Computed values

In2 Se4 Zn1, isolated sheet
functional: MS-PBEl
calculated E_gap (HOMO-LUMO): 0.000 eV

F6 Mo1 Ni1 [R-3]
functional: HSE
calculated E_gap (HOMO-LUMO): 2.287 eV
max. atomic spin moment m_s: 1.785 μB

ZnO [P3m1], Ag substituting for Zn (site 6 of 6), 5.56% Ag
functional: CAM-B3LYP
calculated E_gap (HOMO-LUMO): 3.140 eV
net magnetic moment of the simulation cell (spin only): 1 μB
max. atomic spin moment m_s: 0.450 μB

Pt1 Sb1 Si1 [Pbca], neutral Pt-on-Si antisite, 24-atom supercell
functional: GGA-PBEsol
calculated E_gap (HOMO-LUMO): 0.000 eV

As2 Nb1 [C2/m]
functional: HSE
calculated E_gap (HOMO-LUMO): 0.000 eV

As1 Ga1 In1 P1 [R3m], neutral missing As atom (site 2 of 4), 48-atom supercell
functional: HSE
calculated E_gap (HOMO-LUMO): 0.000 eV
max. atomic spin moment m_s: 0.077 μB

Zn3S2Te [P3m1], I substituting for S (site 1 of 2), 25% I
functional: DFT-LDA
calculated E_gap (HOMO-LUMO): 0.000 eV

alpha-Cu3V2O8, Br at the O position (site 2 of 4), substituted fraction x = 1/16
functional: HSE
calculated E_gap (HOMO-LUMO): 0.276 eV
net magnetic moment of the simulation cell (spin only): 5 μB
max. atomic spin moment m_s: 0.754 μB

B4 Cu1 O7 [Cmcm]
functional: HSE
calculated E_gap (HOMO-LUMO): 4.122 eV
max. atomic spin moment m_s: 0.795 μB

Tl2Cu2GeTe4 [Fmm2], neutral Ge-on-Tl antisite, 36-atom cell
functional: GGA-PBEsol
calculated E_gap (HOMO-LUMO): 0.000 eV

ScSb3Se6 [P1], neutral Se vacancy (site 2 of 6), 30-atom cell
functional: r2SCAN+D3(BJ)
calculated E_gap (HOMO-LUMO): 0.000 eV

O9 S2 U1 [P-1], P at the O position (site 1 of 9), substituted fraction x = 1/18
functional: HSE
calculated E_gap (HOMO-LUMO): 2.260 eV
net magnetic moment of the simulation cell (spin only): 1 μB
max. atomic spin moment m_s: 0.307 μB

Ag2 Ba1 P2 Sr1 [P-3m1], neutral interstitial Ba, 24-atom supercell
functional: GGA-PBEsol
calculated E_gap (HOMO-LUMO): 0.000 eV

Pb8 S5 Se5 Sn2 [P-1], neutral S-on-Se antisite (site 1 of 3), 40-atom supercell
functional: optB88-vdW
calculated E_gap (HOMO-LUMO): 0.101 eV

Cu1 S3 Sn1 Y1 [Ama2], Hg at the Cu position, substituted fraction x = 1/6
functional: DFT-LDA
calculated E_gap (HOMO-LUMO): 0.000 eV

Se4 Sn1 Zr1 [Pmn2_1], Nb at the Zr position, substituted fraction x = 1/4
functional: HSE06+D3(BJ)
calculated E_gap (HOMO-LUMO): 0.000 eV

ecandrewsite (ZnTiO3), Rh at the Ti position, substituted fraction x = 1/8
functional: DD-r2SCANH
calculated E_gap (HOMO-LUMO): 1.989 eV
net magnetic moment of the simulation cell (spin only): 1 μB
max. atomic spin moment m_s: 0.722 μB

Lu2 O5 Ti1 [C2/c], neutral missing Ti atom, 32-atom supercell
functional: HSE
remark: doubtful: the run may have ended in a false, metastable or unconverged electronic or spin state
calculated E_gap (HOMO-LUMO): 0.000 eV

CdHg2S3 [Cc], Se substituting for S (site 3 of 3), 1 in 18
functional: SCAN+rVV10
calculated E_gap (HOMO-LUMO): 0.136 eV

Al1 Ga1 In4 Sb6 [P3m1], Sn at the In position (site 2 of 4), 25% Sn substitution
functional: BLYP
calculated E_gap (HOMO-LUMO): 0.000 eV

As3 Ga2 In4 Sb3 [P3m1], Sn at the In position (site 4 of 4), substituted fraction x = 1/12
functional: vdW-DF-cx
calculated E_gap (HOMO-LUMO): 0.000 eV

InGa2B2As5 [R3m]
functional: r²SCAN
calculated E_gap (HOMO-LUMO): 0.000 eV

α-CuInSe2
functional: MS1
calculated E_gap (HOMO-LUMO): 0.000 eV

S6 Se1 Sn4 Te1 [Cm], neutral missing S atom (site 4 of 4), 24-atom supercell
functional: GGA-PBEsol
calculated E_gap (HOMO-LUMO): 0.000 eV

Ca3 Cu2 P4 Zn2 [P-3m1], neutral Zn-on-Ca antisite (next to 6 Cu and 6 P), 33-atom supercell
functional: r²SCAN
calculated E_gap (HOMO-LUMO): 0.000 eV

Ag2 Ge1 Te4 Zn1 [I-4]
functional: HSE
calculated E_gap (HOMO-LUMO): 0.868 eV

Al1 Ga5 In1 Sb7 [Cm], neutral missing Sb atom (site 6 of 7), 28-atom supercell
functional: HSE
calculated E_gap (HOMO-LUMO): 0.000 eV

BaLaNiBiO6 [Cm]
functional: r2SCAN+rVV10
calculated E_gap (HOMO-LUMO): 0.097 eV

CoIn2O4 [Fd-3m], neutral Co vacancy, 28-atom cell
functional: HSE
calculated E_gap (HOMO-LUMO): 0.000 eV
net magnetic moment of the simulation cell (spin only): 11 μB
max. atomic spin moment m_s: 3.090 μB

BaLa2Te4 [Cmcm], Sb substituting for Te (next to 2 Ba and 2 La), 1 in 16
functional: GGA-PBEsol
calculated E_gap (HOMO-LUMO): 0.096 eV

Ge2 Si1 [Cm], Ga at the Si position (site 2 of 4), 4.17% Ga substitution
functional: DFT-LDA
calculated E_gap (HOMO-LUMO): 0.000 eV
calculated max. energy gap near E_F: 0.205 eV

Hg1 O3 Zn2 [Fdd2], In at the Zn position (site 1 of 3), substituted fraction x = 1/8
functional: AM05
calculated E_gap (HOMO-LUMO): 0.000 eV